{"formula": "Nb2Co2InSb", "sg": "I-42d", "case": "electrons", "xc": "HSE06 + SOC", "maximum PF/τ at 300 K [×10¹⁰ W/(m K² s)]": 12, "maximum PF/τ at 600 K [×10¹⁰ W/(m K² s)]": 32, "maximum PF/τ at 900 K [×10¹⁰ W/(m K² s)]": 57}